According to Boltzmann equation in the hybrid HSE06, rhombohedral AlHf6O9N3 in R3, rhombohedral (temperature: 300) has an average lattice thermal conductivity at 300 K from the Boltzmann transport equation (HSE06) of 3.41 W m⁻¹ K⁻¹, a HSE06-BTE phonon thermal conductivity at 300 K, minimised over all directions of 2.78 W m⁻¹ K⁻¹, a lattice thermal conductivity anisotropy ratio κ_max/κ_min at 300 K (BTE, HSE06) of 1.68, a mean relative phonon linewidth at 300 K (BTE, HSE06) of 2.65 % and a fractional contribution of the wave-like channel to κph at T = 300 K (BTE, HSE06 force constants) of 15.82 %.

At the Boltzmann equation in the hybrid HSE06 level, monoclinic AlSiAsO5 in C2/c, monoclinic (temperature: 300) shows an average lattice thermal conductivity at 300 K from the Boltzmann transport equation (HSE06) of 5.67 W m⁻¹ K⁻¹, a κL along the lowest-κL direction (HSE06, 300 K) of 3.37 W m⁻¹ K⁻¹, a HSE06 anisotropy ratio (max/min) of the lattice thermal conductivity at 300 K of 2.1, an average frequency-normalised phonon broadening at 300 K at the HSE06 level of 1.4 % and a fractional contribution of the wave-like channel to κph at T = 300 K (BTE, HSE06 force constants) of 9.11 %.

According to Boltzmann equation in the hybrid HSE06, delafossite CuScO2 in R-3m (temperature: 300) has an average lattice thermal conductivity at 300 K from the Boltzmann transport equation (HSE06) of 31.72 W m⁻¹ K⁻¹, a HSE06-BTE phonon thermal conductivity at 300 K, minimised over all directions of 24.70 W m⁻¹ K⁻¹, a lattice thermal conductivity anisotropy ratio κ_max/κ_min at 300 K (BTE, HSE06) of 1.85, a mean relative phonon linewidth at 300 K (BTE, HSE06) of 1.19 % and a fractional contribution of the wave-like channel to κph at T = 300 K (BTE, HSE06 force constants) of 0.47 %.

At the Boltzmann equation in the hybrid HSE06 level, orthorhombic GaAlO3 in Pnma, orthorhombic (temperature: 300) shows an average lattice thermal conductivity at 300 K from the Boltzmann transport equation (HSE06) of 23.19 W m⁻¹ K⁻¹, a κL along the lowest-κL direction (HSE06, 300 K) of 15.7 W m⁻¹ K⁻¹, a lattice thermal conductivity anisotropy ratio κ_max/κ_min at 300 K (BTE, HSE06) of 2.15, a mean relative phonon linewidth at 300 K (BTE, HSE06) of 0.96 % and a fractional contribution of the wave-like channel to κph at T = 300 K (BTE, HSE06 force constants) of 1.58 %.

According to Boltzmann equation in the hybrid HSE06, tetragonal GaAsO4 in I41md, tetragonal (temperature: 300) has an average lattice thermal conductivity at 300 K from the Boltzmann transport equation (HSE06) of 13.63 W m⁻¹ K⁻¹, a κL along the lowest-κL direction (HSE06, 300 K) of 10.9 W m⁻¹ K⁻¹, a lattice thermal conductivity anisotropy ratio κ_max/κ_min at 300 K (BTE, HSE06) of 1.74, a mean relative phonon linewidth at 300 K (BTE, HSE06) of 1.67 % and a fractional contribution of the wave-like channel to κph at T = 300 K (BTE, HSE06 force constants) of 4.64 %.

According to Boltzmann equation in the hybrid HSE06, SiP2 in Pnma (temperature: 300) has an average lattice thermal conductivity at 300 K from the Boltzmann transport equation (HSE06) of 39.86 W m⁻¹ K⁻¹, a κL along the lowest-κL direction (HSE06, 300 K) of 21.66 W m⁻¹ K⁻¹, a HSE06 anisotropy ratio (max/min) of the lattice thermal conductivity at 300 K of 3.5, an average frequency-normalised phonon broadening at 300 K at the HSE06 level of 0.4 % and a fractional contribution of the wave-like channel to κph at T = 300 K (BTE, HSE06 force constants) of 0.00 %.

According to Boltzmann equation in the hybrid HSE06, monoclinic VB2O4 in C2/c, monoclinic (temperature: 300, grain: 20) (remark: without scattering by spins) has an average lattice thermal conductivity at 300 K from the Boltzmann transport equation (HSE06) of 39.17 W m⁻¹ K⁻¹, a HSE06-BTE phonon thermal conductivity at 300 K, minimised over all directions of 33.08 W m⁻¹ K⁻¹, a lattice thermal conductivity anisotropy ratio κ_max/κ_min at 300 K (BTE, HSE06) of 1.44 and a directionally averaged HSE06 κL at 300 K with 20 nm grains of 11.1 W m⁻¹ K⁻¹.

According to Boltzmann equation in the hybrid HSE06, cubic CdIr2Se4 in Fd-3m, cubic (temperature: 300, grain: 50) has an average lattice thermal conductivity at 300 K from the Boltzmann transport equation (HSE06) of 18.78 W m⁻¹ K⁻¹, a HSE06-BTE phonon thermal conductivity at 300 K, minimised over all directions of 18.78 W m⁻¹ K⁻¹, a lattice thermal conductivity anisotropy ratio κ_max/κ_min at 300 K (BTE, HSE06) of 1.00, a mean relative phonon linewidth at 300 K (BTE, HSE06) of 0.41 %, a fractional contribution of the wave-like channel to κph at T = 300 K (BTE, HSE06 force constants) of 1.16 % and a directionally averaged HSE06 κL at 300 K with 50 nm grains of 4.8 W m⁻¹ K⁻¹.

At the Boltzmann equation in the hybrid HSE06 level, tetragonal TaBO4 in I41/amd, tetragonal (temperature: 300) shows an average lattice thermal conductivity at 300 K from the Boltzmann transport equation (HSE06) of 48.37 W m⁻¹ K⁻¹, a HSE06-BTE phonon thermal conductivity at 300 K, minimised over all directions of 44.69 W m⁻¹ K⁻¹, a lattice thermal conductivity anisotropy ratio κ_max/κ_min at 300 K (BTE, HSE06) of 1.25, a mean relative phonon linewidth at 300 K (BTE, HSE06) of 0.62 % and a fractional contribution of the wave-like channel to κph at T = 300 K (BTE, HSE06 force constants) of 0.94 %.

According to Boltzmann equation in the hybrid HSE06, orthorhombic Ba3SiTe4Br2 in Cmc21, orthorhombic (temperature: 300) has an average lattice thermal conductivity at 300 K from the Boltzmann transport equation (HSE06) of 0.65 W m⁻¹ K⁻¹, a HSE06-BTE phonon thermal conductivity at 300 K, minimised over all directions of 0.53 W m⁻¹ K⁻¹, a lattice thermal conductivity anisotropy ratio κ_max/κ_min at 300 K (BTE, HSE06) of 1.63, a mean relative phonon linewidth at 300 K (BTE, HSE06) of 2.85 % and a fractional contribution of the wave-like channel to κph at T = 300 K (BTE, HSE06 force constants) of 21.21 %.

According to Boltzmann equation in the hybrid HSE06, InGa3S4 in P21/m (temperature: 300) (remark: relaxed again to an a axis 9% longer than its try's) has an average lattice thermal conductivity at 300 K from the Boltzmann transport equation (HSE06) of 7.15 W m⁻¹ K⁻¹, a HSE06-BTE phonon thermal conductivity at 300 K, minimised over all directions of 1.83 W m⁻¹ K⁻¹, a lattice thermal conductivity anisotropy ratio κ_max/κ_min at 300 K (BTE, HSE06) of 8.77, a mean relative phonon linewidth at 300 K (BTE, HSE06) of 0.80 % and a fractional contribution of the wave-like channel to κph at T = 300 K (BTE, HSE06 force constants) of 2.00 %.

According to Boltzmann equation in the hybrid HSE06, rhombohedral BeAl9BO16 in R3m, rhombohedral (temperature: 300, grain: 20) has an average lattice thermal conductivity at 300 K from the Boltzmann transport equation (HSE06) of 19.56 W m⁻¹ K⁻¹, a mean relative phonon linewidth at 300 K (BTE, HSE06) of 0.87 %, a fractional contribution of the wave-like channel to κph at T = 300 K (BTE, HSE06 force constants) of 3.49 % and a directionally averaged HSE06 κL at 300 K with 20 nm grains of 5.6 W m⁻¹ K⁻¹.

According to Boltzmann equation in the hybrid HSE06+D3, rhombohedral WS2 (temperature: 300) (remark: relaxed again to a volume 8% smaller than its try's) has an average lattice thermal conductivity at 300 K from the Boltzmann transport equation (HSE06) of 146.47 W m⁻¹ K⁻¹, a HSE06-BTE phonon thermal conductivity at 300 K, minimised over all directions of 7.31 W m⁻¹ K⁻¹, a lattice thermal conductivity anisotropy ratio κ_max/κ_min at 300 K (BTE, HSE06) of 29.56, a mean relative phonon linewidth at 300 K (BTE, HSE06) of 0.12 % and a fractional contribution of the wave-like channel to κph at T = 300 K (BTE, HSE06 force constants) of 0.02 %. Measurements on WS2 (P63/mmc) find a thermal conductivity of 53 W/(m K) (bilayer).

At the Boltzmann equation in the hybrid HSE06+D3 level, trigonal MoAs2Te2 in P3m1, trigonal (temperature: 300) (remark: without scattering by electrons) shows an average lattice thermal conductivity at 300 K from the Boltzmann transport equation (HSE06) of 11.21 W m⁻¹ K⁻¹, a HSE06-BTE phonon thermal conductivity at 300 K, minimised over all directions of 2.02 W m⁻¹ K⁻¹ and a lattice thermal conductivity anisotropy ratio κ_max/κ_min at 300 K (BTE, HSE06) of 7.84.

At the Boltzmann equation in the hybrid HSE06 level, orthorhombic TiSiO4 in Cmmm, orthorhombic (temperature: 300, grain: 20) shows an average lattice thermal conductivity at 300 K from the Boltzmann transport equation (HSE06) of 26.65 W m⁻¹ K⁻¹, a HSE06-BTE phonon thermal conductivity at 300 K, minimised over all directions of 20.52 W m⁻¹ K⁻¹, a lattice thermal conductivity anisotropy ratio κ_max/κ_min at 300 K (BTE, HSE06) of 1.76, a mean relative phonon linewidth at 300 K (BTE, HSE06) of 1.88 %, a fractional contribution of the wave-like channel to κph at T = 300 K (BTE, HSE06 force constants) of 1.93 % and a directionally averaged HSE06 κL at 300 K with 20 nm grains of 10.5 W m⁻¹ K⁻¹.

According to Boltzmann equation in the hybrid HSE06, orthorhombic CaB2O4 in Pbcn, orthorhombic (temperature: 300) has an average lattice thermal conductivity at 300 K from the Boltzmann transport equation (HSE06) of 3.92 W m⁻¹ K⁻¹, a HSE06-BTE phonon thermal conductivity at 300 K, minimised over all directions of 1.98 W m⁻¹ K⁻¹, a lattice thermal conductivity anisotropy ratio κ_max/κ_min at 300 K (BTE, HSE06) of 3.94, a mean relative phonon linewidth at 300 K (BTE, HSE06) of 3.98 % and a fractional contribution of the wave-like channel to κph at T = 300 K (BTE, HSE06 force constants) of 12.23 %.